DFT results

[DFT (r2SCAN)] Pd₂Y₂O₇ (Fd-3m): average electron effective mass = 1.10 m_0
[DFT (r2SCAN)] monoclinic silicon diphosphate (P2₁/c): average electron effective mass = 0.54 m_0
[r2SCAN+rVV10] SmLiCs₂Br₆ (Fm-3m): average electron effective mass = 1.40 m_0
[r2SCAN+U] nickelic sulfate (R-3): average electron effective mass = 9.30 m_0
[DFT (r2SCAN)] GeAs2O4 (P21/c): average electron effective mass = 1.20 m_0
[r2SCAN+rVV10] MnMgTe₂ (P-4m2): average electron effective mass = 1.70 m_0
[r2SCAN+rVV10] CsRbTl2Br4 (P2/m): average electron effective mass = 0.47 m_0
[DFT (r2SCAN)] ordered Cd₀.₈Zn₀.₂F₂ (R-3m): average electron effective mass = 0.43 m_0
[DFT (r2SCAN)] TcLiF₅ (C2/c): average electron effective mass = 1.70 m_0
[r2SCAN+U] FeFr₂F₆ (I4/mmm): average electron effective mass = 9.90 m_0
[DFT (r2SCAN)] FrSbF₆ (R-3): average electron effective mass = 0.77 m_0
[r2SCAN+rVV10] MgTlSbCl₆ (P312): average electron effective mass = 1.10 m_0
[DFT (r2SCAN)] BiLaSr₂O₆ (P2₁/c): average electron effective mass = 0.65 m_0
[r2SCAN+rVV10] Mg₃K₂GeAs₄ (C222): average electron effective mass = 0.40 m_0
[DFT (r2SCAN)] YbBiO2I (P21/m): average electron effective mass = 1.20 m_0
[DFT (r2SCAN)] Na2CrO4 (Cmcm): average electron effective mass = 4.30 m_0
[DFT (r2SCAN)] FrLiCm2O4 (Cmcm): average electron effective mass = 0.76 m_0
[r2SCAN+U] AmFe₄Gd₃O₁₂ (Pm): average electron effective mass = 14.00 m_0
[r2SCAN+rVV10] At2Br (C2): average electron effective mass = 0.78 m_0
[r2SCAN+U] CmVO₃ (Pnma): average electron effective mass = 3.50 m_0
[r2SCAN+rVV10] C₇H₁₀NO₆P (P-1): average electron effective mass = 4.30 m_0
[r2SCAN+rVV10] NpNaCsBr₆ (P-31c): average electron effective mass = 42.00 m_0
[r2SCAN+U] WLiF₅ (C2/c): average electron effective mass = 28.00 m_0
[r2SCAN+rVV10] PtCsS₂ (Cmcm): average electron effective mass = 2.00 m_0